Simulation summary

According to TASK, interstitial H near the interface of SiO2 on Si0.5Ge0.5(001) strained to Si (0.6 Å into the amorphous SiO2 from interface 1, bonded to 2 Si at charge +1, bonded to 1 Si at charge -1) (remark: one site in one model; one charge is only metastable; its rebonding leaves an atom further out short of a bond; the same calculation in HSE06 missed its lab check) has a transition level above valence band of Si0.5Ge0.5 (+1/0) of -0.08 eV, a transition level above valence band of Si0.5Ge0.5 (+1/-1) of -0.06 eV and a transition level above valence band of Si0.5Ge0.5 (0/-1) of -0.05 eV.
According to r2SCAN, a near-interface Si vacancy in a pseudomorphic Si0.5Ge0.5/Si(001) heterostructure (7.5 Å into the Si from interface 1, at a site bonded to 4 Si) (remark: one site in one model; the same calculation in HSE06 missed its lab check) has a transition level above valence band of Si0.5Ge0.5 (0/-1) of 0.05 eV and a transition level above valence band of Si0.5Ge0.5 (-1/-2) of 0.17 eV.